First-principles data

HSE06 hybrid DFT run on wurtzite gallium nitride (P63mc, #186), As_N–F_N pair finished: transition level (+2/0) above E_v = 2.20 eV, transition level (+2/0) below E_c = 0.99 eV